Simulation summary

Task: estimate the DFT (r2SCAN) result for monoclinic Fe₁₃Ge₂ (iron germanide) (C2/m, #12).
Answer: shear modulus 78 GPa and Young's modulus 201 GPa

Q: What does DFT (r2SCAN) give for monoclinic Sc₄PdTe (scandium palladium telluride) (P2₁/m, #11)?
A: The shear modulus is 37 GPa and the Young's modulus is 97 GPa.

Q: What does DFT (r2SCAN) give for orthorhombic intermetallic BaSr₂Au₈Sn₃ (Pnnm, #58)?
A: The shear modulus is 23 GPa and the Young's modulus is 62 GPa.

Q: What does DFT (r2SCAN) give for hexagonal V₂RhC (vanadium rhodium carbide) (P6₃/mmc, #194)?
A: The shear modulus is 112 GPa and the Young's modulus is 294 GPa.

Task: estimate the DFT (r2SCAN) result for rhombohedral LaZrN₂ (lanthanum zirconium nitride) (R3̄m, #166).
Answer: shear modulus 118 GPa and Young's modulus 292 GPa

Q: What does DFT (r2SCAN) give for orthorhombic Y₄HfN₅ (yttrium hafnium nitride) (Immm, #71)?
A: The shear modulus is 142 GPa and the Young's modulus is 340 GPa.

Q: What does DFT (r2SCAN) give for MnInO3 (P63/mmc)?
A: The shear modulus is 70 GPa and the Young's modulus is 188 GPa.

Q: What does DFT (r2SCAN) give for monoclinic Ca₃RuO₆ (calcium ruthenium oxide) (P2₁/c, #14)?
A: The shear modulus is 57 GPa and the Young's modulus is 150 GPa.

Q: What does DFT (r2SCAN) give for monoclinic Pt₁₁InGe₂₄ (platinum indium germanide) (P2/m, #10)?
A: The shear modulus is 51 GPa and the Young's modulus is 133 GPa.

Task: estimate the r2SCAN+rVV10 result for rhombohedral PbBi₂Se₄ (lead bismuth selenide) (R3̄m, #166).
Answer: shear modulus 22.3 GPa and Young's modulus 55.7 GPa

Task: estimate the r2SCAN+rVV10 result for orthorhombic Ta₄BTe₈ (Pbam, #55).
Answer: shear modulus 29 GPa and Young's modulus 65 GPa

Q: What does DFT (r2SCAN) give for FeCo5 (P-3m1)?
A: The shear modulus is 109 GPa and the Young's modulus is 278 GPa.

Task: estimate the DFT (r2SCAN) result for LiTa2N3 (P63/mcm).
Answer: shear modulus 184 GPa and Young's modulus 445 GPa

Task: estimate the DFT (r2SCAN) result for hexagonal intermetallic LuCuSn (P6₃mc, #186).
Answer: shear modulus 61 GPa and Young's modulus 149 GPa

Task: estimate the DFT (r2SCAN) result for BaGeSi (P213).
Answer: shear modulus 33 GPa and Young's modulus 82 GPa

Q: What does r2SCAN+rVV10 give for rhombohedral CdAlBiTe (cadmium aluminum bismuth telluride) (R3m, #160)?
A: The shear modulus is 19 GPa and the Young's modulus is 51 GPa.

Task: estimate the DFT (r2SCAN) result for Mg2CrRh5B2 (P4/mbm).
Answer: shear modulus 91 GPa and Young's modulus 236 GPa

Task: estimate the DFT (r2SCAN) result for tetragonal intermetallic FePt₄ (I4/m, #87).
Answer: shear modulus 76 GPa and Young's modulus 207 GPa

Q: What does DFT (r2SCAN) give for orthorhombic AgMg₂GaTe₄ (silver magnesium gallium telluride) (Pmn2₁, #31)?
A: The shear modulus is 15 GPa and the Young's modulus is 39 GPa.

Q: What does DFT (PBEsol) give for monoclinic ZrTi₅C₃ (zirconium titanium carbide) (C2/m, #12)?
A: The shear modulus is 101 GPa and the Young's modulus is 258 GPa.

Task: estimate the DFT (r2SCAN) result for tetragonal intermetallic HfFe₃₁Pd₃₂ (I4/mmm, #139).
Answer: shear modulus 72 GPa and Young's modulus 190 GPa

Q: What does r2SCAN+rVV10 give for orthorhombic Sr₃Rh₂Sb₃ (strontium rhodium antimonide) (Cmcm, #63)?
A: The shear modulus is 31 GPa and the Young's modulus is 79 GPa.

Q: What does r2SCAN+rVV10 give for tetragonal intermetallic Mg₂Ag₅Cd (P4/mmm, #123)?
A: The shear modulus is 22 GPa and the Young's modulus is 62 GPa.

Task: estimate the DFT (r2SCAN) result for triclinic Ca₇Sn₁₆WO₃₂ (calcium tin tungsten oxide) (P1, #1).
Answer: shear modulus 37 GPa and Young's modulus 96 GPa